Calculated properties

With LAK on r²SCAN geometries, we obtain for an O atom (bonded to 2 In and 2 Ga; 2.87 Å from the defect) at an O vacancy holding one H (charge -1; as H on metal; the missing O was bonded to 2 Ga and 1 Zn; nearest metals Zn at 1.6 Å, Ga at 1.8 Å, Ga at 1.9 Å, Zn at 3.2 Å and In at 3.3 Å) in a-InGaZnO4 (remark: such values missed their lab check; a learned potential made the glass; it may ionize in a larger cell; metals trap two of the electrons, and in HSE06 such forms are almost never as stable as charge +1) a ¹⁷O quadrupole coupling C_Q (eQV_zz/h) of 3.23 MHz.